Simulation summary

crystal & system & theory & remark & Bader charge of Ir [e] & net spin moment [μB] \\
\hline
interstitial Ir in amorphous Na2Si2O5 & charge +1, mean over cells' lowest sites & r2SCAN & a learned potential made the glass & 0.42 & 0.0 \\